Simulation summary

According to transition-state theory on rev-vdW-DF2//r2SCAN+rVV10 (no better than guessing on published processes), the initial uptake of MoCl5 after the inhibitor pyridine (100 Pa; a full layer wherever it stays) on bare C54-TiSi2(001) vs. a-SiO2 (4.1 OH/nm²) (precursor gas at 10 Pa) (remark: this method missed its lab check on sticking probabilities; first steps on ideal surfaces, not a film's selectivity; one patch of a glass that a learned potential made; the slab has a lower form; this approach missed its lab check on selectivity; uptake on SiO2 may be too low; uptake on TiSi2(001) is rough) has a log10(rate on TiSi2(001) / rate on SiO2) at 250 °C of 2.0.
According to rev-vdW-DF2, an adlayer of Cp on Al/Rh-terminated RhAl(110) (1.01 nm² cell) (remark: not checked against measurements) has an average formation energy per adsorbed species at 1.0 per square nanometre, relative to CH4 and H2 in the gas phase of 4.88 eV, an average formation energy per adsorbed species at 2.0 per square nanometre, relative to CH4 and H2 in the gas phase of 4.86 eV, an average formation energy per adsorbed species at 3.0 per square nanometre, relative to CH4 and H2 in the gas phase of 5.01 eV and an average formation energy per adsorbed species at 4.0 per square nanometre, relative to CH4 and H2 in the gas phase of 5.21 eV.
At the a mean-field microkinetic model on rev-vdW-DF2 (worse than guessing on published processes) level, thermal ALD of Mo on Mo(321) from Mo(N(CH3)2)4, then O2, then H2 (doses: 10 Pa for 2 s then 100 Pa for 10 s then 100 Pa for 10 s, with 5 s purges) (remark: this model missed its lab check; every site acts as a step edge in the model; the model has no sink for the precursor's carbon, so any that stays limits growth; saturation is unsure, as dense layers rebuild the surface; no growth of Mo, with solid MoO2 favoured; that may be false, as this functional puts deposition too far uphill) shows a net number of Mo atoms deposited per unit area per cycle at 100 °C of 0.00 atoms/nm², a net number of Mo atoms deposited per unit area per cycle at 200 °C of 0.00 atoms/nm² and a net number of Mo atoms deposited per unit area per cycle at 300 °C of 0.032 atoms/nm².
According to PBEsol ΔSCF on r2SCAN geometries, a magnesium–oxygen defect pair (Mg_Ga–O_N) in hexagonal gallium nitride (charge 0, atom: N with 3 Ga at 1.91 to 1.92 Å and 1 Mg at 2.01 Å, 2.0 Å from the defect) (remark: such values missed their lab check) has a N 1s BE shift vs. pristine crystal of -0.64 eV.
According to r2SCAN + Landauer transport, the fcc Al(111) / about 10 Å of melt-quenched TiN / fcc Al(111) junction (mean of 3 small samples, listed from the bottom up, close-packed rows parallel, the two leads aligned) (remark: this method missed its lab check on sharp joins of pure metals; a learned potential made the glass; the film has reacted with the leads) has a Sharvin-corrected specific resistance of 3.64 fΩ m².
At the ωB97M-V without VV10//ωB97X-D3(BJ) level, gaseous PH2 (name: phosphorus dihydride) (remark: not checked against measurements) shows a static isotropic electronic polarizability α_iso of 4.44 Å³.
According to scalar-relativistic ωB97M-V, an isolated pair of neutral Li and Tl atoms (lowest electronic state found, relative to the separate atoms) (remark: not checked against measurements) has an interatomic potential at 0.125 Å of 9962.1 eV, an interatomic potential at 0.15 Å of 7067.8 eV, an interatomic potential at 0.2 Å of 3925.7 eV, an interatomic potential at 0.25 Å of 2427.1 eV, an interatomic potential at 0.3 Å of 1608.6 eV and an interatomic potential at 0.35 Å of 1106.6 eV.
At the HSE06 on r2SCAN geometries level, an O atom (bonded to 2 In and 1 Ga at 1.85 to 2.07 Å) in non-crystalline In–Ga–Zn oxide with [In]:[Ga]:[Zn] = 3:1:2 (defect-free, melt-quenched sample 1) (remark: such values missed their lab check; a learned potential made the glass) shows a ¹⁷O quadrupolar coupling constant C_Q of 3.31 MHz.
At the PBE0-D3(BJ)//ωB97X-D3(BJ) level, gaseous GaCl3(thf) (name: trichloro(tetrahydrofuran)gallium) (remark: not checked against measurements) shows a vertical IP of 10.39 eV, an ionization energy (adiabatic) of 9.80 eV, an AEA (anion consists of loosely bound fragments) of 1.12 eV and a vertical detachment energy of the anion (weakly bound fragments) of 3.46 eV.
According to scalar-relativistic r2SCAN, an isolated pair of neutral Ga and Se atoms (lowest electronic state found, the interaction energy over the bare nuclei's repulsion) (remark: not checked against measurements) has a screening function Φ(R = 0.6 Å) of 0.0369, a screening function Φ(R = 0.7 Å) of 0.0250, a screening function Φ(R = 0.8 Å) of 0.0160, a screening function Φ(R = 0.9 Å) of 0.0105, a screening function Φ(R = 1 Å) of 0.00710 and a screening function Φ(R = 1.1 Å) of 0.00486.
According to ωB97X-D3(BJ), the gas-phase silylation MoOCl3 + Si2H6 → MoO(SiH3)Cl2 + SiH3Cl has a molar activation entropy from infinitely separated reactants along the doublet reaction path at 1 bar and 298 K of -188.6 J/(mol K) and a zero-point vibrational energy contribution to the enthalpy of activation from separated reactants along the doublet path of 9.8 kJ/mol.
According to HSE06 on r2SCAN geometries, InGaZnO4:Ta (R3m, 25% substitution on the In site, [Ta] = 3.1×10²¹ cm⁻³) (host crystal with unmixed Ga and Zn layers at its undoped r2SCAN lattice constants, regularly spaced neutral dopants, without spin-orbit effects) (remark: this method missed its lab check) has a calculated band gap change of the undoped host at the same electron concentration in a jellium background of -0.244 eV, an increase in the absorption threshold energy on adding the same number of electrons to the undoped host in jellium of 1.878 eV, a m*_opt (undoped host + jellium, same electron concentration) of 0.610 m_e and an unscreened free-carrier plasma energy of the undoped crystal with as many electrons and a uniform neutralising background of 2.63 eV.
At the transition-state theory on rev-vdW-DF2//r2SCAN+rVV10 (no better than guessing on published processes) level, the initial uptake of tetrakis(dimethylamido)zirconium after the inhibitor (dimethylamino)trimethylsilane (100 Pa; a layer with a one-molecule gap in each cell wherever it stays) on clean (111) surface of copper in comparison with amorphous SiO2 bearing 4.1 OH per square nanometer (precursor gas at 10 Pa) (remark: this method missed its lab check on sticking probabilities; first steps on ideal surfaces, not a film's selectivity; one patch of a glass that a learned potential made; the slab has a lower form; this approach missed its lab check on selectivity; uptake on Cu(111) may be too high; uptake on SiO2 is rough) shows a base-10 logarithm of the uptake rate on Cu(111) relative to SiO2 at 150 °C of 6.6 and a base-10 logarithm of the uptake rate on Cu(111) relative to SiO2 at 250 °C of 6.1.
According to PBEsol on HSE06 geometries, a substitutional sulfur impurity (S_Si) in diamond cubic silicon (charge +1, spin 1/2, about C3v symmetry, nucleus: Si with 4 Si at 2.36 to 2.37 Å, 8.06 Å from the atom with the most spin, mean of 3 alike) (remark: the isotropic part lacks core polarization) has a ²⁹Si Fermi contact term of -12.7 MHz and an anisotropic part b of the silicon-29 hyperfine interaction (where A∥ = a + 2b) of -0.33 MHz.
According to transition-state theory on rev-vdW-DF2//r2SCAN+rVV10, the reaction [CHO2]* + MoCl5 → Cl* + [CHO2]MoCl4* at a full inhibitor layer of HCOOH (bound by HCOOH + OH* → CHO2* + H2O; 4.5 per nm²), less one molecule per cell, on a-Al2O3 with a surface OH coverage of 7.2 per nm² (1.11 nm² surface unit cell, gas-phase pressure of 10 Pa) (remark: not checked against measurements; one patch of a glass that a learned potential made; the slab has a lower form; with estimated vibrations) has a log10 of the forward rate constant from the adsorbed state (s⁻¹) at 400 °C of 2.1.
According to CCSD(T)//ωB97X-D3(BJ), the gas-phase DI channel e⁻ + AlCl3(C2H4) → 2e⁻ + AlCl2(C2H4)⁺ + Cl (remark: not checked against measurements) has a reaction threshold energy from thermochemistry at 0 K of 11.60 eV.